Crystal	Case	Theory	Remark	Result
otherwise H-covered Si(110)	reaction GeH3CH3(g) → GeH2CH3* + H* (dissociative adsorption) at two bonded surface atoms (bare Si and bare Si), 1.25 nm² cell	transition-state theory on HSE06-D3(BJ)//r2SCAN+rVV10	r2SCAN+rVV10 missed its lab check on barriers	log10 r (r in s⁻¹ per free site), from the gas phase at 1 Torr and 400 °C 2.9; log10 r (r in s⁻¹ per free site), from the gas phase at 1 Torr and 600 °C 2.7; log10 r (r in s⁻¹ per free site), from the gas phase at 1 Torr and 800 °C 2.5; log10 r (r in s⁻¹ per free site), from the gas phase at 1 Torr and 1000 °C 2.5; log10(k/s⁻¹) from the adsorbed state at 400 °C 9.4; log10(k/s⁻¹) from the adsorbed state at 600 °C 10.1
(101) surface of α-cristobalite SiO2 with 4.9 Q³ silanols per nm²	reaction O-InMe2* + H → O-InMe(CH2)* + H2 (hydrogen abstraction by a radical; following O-H* + InMe3 → O-InMe2* + CH4; the grafted In is bonded to one O and one OH of the surface), 1.63 nm² cell	transition-state theory on RPBE//r2SCAN+rVV10	not checked against measurements	log10 of the barrier-crossing rate in s⁻¹ per vacant site from the gas phase at 100 °C and 1 Torr 2.8; log10 of the barrier-crossing rate in s⁻¹ per vacant site from the gas phase at 200 °C and 1 Torr 3.4; log10 of the barrier-crossing rate in s⁻¹ per vacant site from the gas phase at 300 °C and 1 Torr 3.9; log10 of the barrier-crossing rate in s⁻¹ per vacant site from the gas phase at 400 °C and 1 Torr 4.2
clean (001)-oriented Si0.5Ge0.5 surface with a 2×1 surface unit cell	reaction SiH2Cl2(g) → SiHCl2* + H* (dissociative adsorption) at the two atoms of one dimer (bare Si and bare Si), 2.46 nm² cell	transition-state theory on HSE06-D3(BJ)//r2SCAN+rVV10	r2SCAN+rVV10 missed its lab check on barriers; one random arrangement of the alloy	log10 r (r in s⁻¹ per free site), from the gas phase at 1 Torr and 400 °C 3.4; log10 r (r in s⁻¹ per free site), from the gas phase at 1 Torr and 600 °C 3.0; log10 r (r in s⁻¹ per free site), from the gas phase at 1 Torr and 800 °C 2.7; log10 r (r in s⁻¹ per free site), from the gas phase at 1 Torr and 1000 °C 2.6; log10(k/s⁻¹) from the adsorbed state at 400 °C 10.7; log10(k/s⁻¹) from the adsorbed state at 600 °C 10.9